Formula; Space group; System; Method; Remark; Result
Ca2PtAu; P2_1/m; -; optB88-vdW; doubtful: it includes the strain energy of another functional's geometry; energy of formation -0.97 eV/atom
Sc2V2O7; C2/m; (010) facet, d_slab = 4.4 Å; HISS; -; largest spin moment on one atom 0.821 μB